First-principles data

Si on C's site near the interface of SiO2 on 4H-SiC(11-20), 3.8 Å into the 4H-SiC from interface 1, at a site bonded to 4 Si by r²SCAN (remark: one site in one model; one charge is only metastable; the same calculation in HSE06 missed its lab check) → E$_t$ − E$_v$ (+2/+1), 4H-SiC -0.27 eV